Calculated properties

single Cr atom on freestanding 1T-PtS2 monolayer with two S vacancies at nearest sites on opposite faces | RPBE on r²SCAN+rVV10 geometries (remark: not checked against measurements; may not be converged; the empty opening is metastable; a trap on the path costs more to leave; the highest hop lies on one face, not in the crossing; leaving the opening costs more) | barrier to pass through the sheet from where it lands: 0.28 eV
one Ru atom on free-standing graphene with a divacancy | RPBE on r²SCAN+rVV10 geometries (remark: not checked against measurements; leaving the opening costs more) | barrier to pass through the sheet from where it lands: 1.66 eV
one Na atom on free-standing monolayer 1H-MoS2 with O in place of both S atoms of one column | RPBE on r²SCAN+rVV10 geometries (remark: not checked against measurements) | barrier to pass through the sheet from where it lands: 7.22 eV
isolated Cd atom on a suspended pristine 1T-SnS2 monolayer | RPBE on r²SCAN+rVV10 geometries (remark: not checked against measurements) | barrier to pass through the sheet from where it lands: 2.06 eV | barrier to pass through the sheet from its deepest site: 2.82 eV
one Pd atom on free-standing monolayer 1H-MoS2 with O in place of both S atoms of one column | RPBE on r²SCAN+rVV10 geometries (remark: not checked against measurements) | barrier to pass through the sheet from where it lands: 5.44 eV
single Rh atom on suspended 1H-MoS2 monolayer with a nearest opposite-face pair of S vacancies at 2% biaxial tension | RPBE on r²SCAN+rVV10 geometries (remark: not checked against measurements; leaving the opening costs more) | barrier to pass through the sheet from where it lands: 1.82 eV
one Na adatom on freestanding perfect h-BN monolayer with the in-plane lattice expanded by 4% biaxially | RPBE on r²SCAN+rVV10 geometries (remark: not checked against measurements) | barrier to pass through the sheet from where it lands: 8.41 eV
one Sb atom on free-standing monolayer 1T-PtSe2 with one Se vacancy in the upper face | HSE06+rVV10 on r²SCAN+rVV10 geometries (remark: not checked against measurements; may not be converged) | barrier to pass through the sheet from where it lands (from above): 3.50 eV | barrier to pass through the sheet from where it lands (from below): 1.30 eV
single Ag atom on free-standing 1L 1H-MoS2 with one S vacancy in the upper face at ε = +6% (biaxial tension) | rev-vdW-DF2 on r²SCAN+rVV10 geometries (remark: not checked against measurements; from below, a trap on the path costs more to leave) | barrier to pass through the sheet from where it lands (from above): 2.86 eV | barrier to pass through the sheet from where it lands (from below): 1.34 eV
single Sb adatom on suspended graphene with a 555-777 divacancy (3 pentagons, 3 heptagons) | RPBE on r²SCAN+rVV10 geometries (remark: not checked against measurements; assumes that the spin changes freely) | barrier to pass through the sheet from where it lands: 6.09 eV
one Sn atom on free-standing monolayer 1H-TaS2 with O in place of one S of the upper face | rev-vdW-DF2 (remark: not checked against measurements) | barrier to pass through the sheet from where it lands (from above): 5.53 eV | barrier to pass through the sheet from where it lands (from below): 5.48 eV
one Y atom on free-standing graphene with a four-atom hole (one C and its three neighbours) whose 6 rim atoms each carry one H | rev-vdW-DF2 on r²SCAN+rVV10 geometries (remark: not checked against measurements; leaving the opening costs more) | barrier to pass through the sheet from where it lands: 0.47 eV
one Y atom on defect-free freestanding single-layer 1H-MoTe2 | HSE06+rVV10 on r²SCAN+rVV10 geometries (remark: not checked against measurements; a trap on the path costs more to leave; assumes that the spin changes freely) | barrier to pass through the sheet from where it lands: 0.24 eV
Ni adatom on free-standing graphene with a 21.8° tilt grain boundary of pentagon-heptagon pairs | RPBE on r²SCAN+rVV10 geometries (remark: not checked against measurements) | barrier to pass through the sheet from where it lands: 3.64 eV
isolated Re atom on a suspended pristine 1T-SnS2 monolayer | rev-vdW-DF2 on r²SCAN+rVV10 geometries (remark: not checked against measurements; a trap on the path costs more to leave) | barrier to pass through the sheet from where it lands: 1.56 eV
one Sn atom on unsupported monolayer h-BN with one missing N atom | RPBE on r²SCAN+rVV10 geometries (remark: not checked against measurements) | barrier to pass through the sheet from where it lands (from above): 5.27 eV | barrier to pass through the sheet from where it lands (from below): 5.27 eV